When a 2D form of GeSb2Te4 is calculated with PBE (remark: doubtful), the ionization energy is 4.56 eV. We ran PBEsol on a sheet of SnPtS2Se2 (+1% uniaxial strain in its plane, at right angles to a shortest lattice vector) (remark: doubtful) and found that its ionization energy is 5.40 eV.